{"formula": "amorphous HfO2 surface with an OH density of 6.7 nm⁻²", "case": "reaction HfCl4 → HfCl3* + Cl* at a full inhibitor layer of methanethiol (bound by MeSH + OH* → CH3S* + H2O; 3.3 per nm²), cell footprint 1.19 nm², gas pressure set to 10 Pa", "xc": "transition-state theory on r2SCAN+rVV10", "remark": "not checked against measurements; from a constrained structure, not a true saddle; one patch of a glass that a learned potential made; the constraint may raise the top; the product can fall back, so it assumes a further step that takes 1 s; with estimated vibrations", "log10 of the net rate per site in s⁻¹, ignoring competing reactions (150 °C)": -0.6, "log10 of the net rate per site in s⁻¹, ignoring competing reactions (250 °C)": -0.5, "log10 of the net rate per site in s⁻¹, ignoring competing reactions (350 °C)": -1.9}